At the r²SCAN+rVV10 level, MoO₂Cl₂/fluorinated m-HfO₂(1̄11) (18.3 F nm⁻²) (molecularly adsorbed at 0.76 per nm²) (remark: the surface is metastable, as it has a lower form; a bond of the surface opens) shows a d_min(Mo_ads-F_surf) of 2.34 angstrom, a d_min(O_ads-Hf_surf) of 2.18 angstrom, a largest-magnitude change in Mo-O bond length on adsorption (signed) of 0.074 angstrom and a largest-magnitude change in Mo-Cl bond length on adsorption (signed) of -0.024 angstrom.